Q: What does DFT (LDA) give for a (100) slab of ordered PtGe₀.₅Si₀.₅ (thickness t ≈ 7 Å (ordered-cell indices), Zr substitution at the outermost Ge sites)?
A: The E_vac − EF is 4.26 eV.

Q: What does r2SCAN+D3(BJ) give for an isolated sheet of ordered WS₀.₂₅Se₁.₇₅ (Cm) (thickness of 2 layers)?
A: The harmonic mean of the directional hole effective masses is 1.196 m_e.

Q: What does DFT (PBE) give for the (100) surface of LiBGeO4 (I-4) (6.8 Å film)?
A: The calculated direct gap Eg,dir is 2.483 eV.

Q: What does DFT (LDA) give for Mn substituting for Si (MnSi) (site 4 of 6) in Si₆Ge₅Sn (P3m1) (substituted fraction x = 1/18) (remark: doubtful: the moment doesn't fit the electron count, so bands are partly filled on this k-mesh)?
A: The net spin magnetisation per cell is 2.876 μB and the maximum spin magnetic moment on a single atom is 2.791 μB.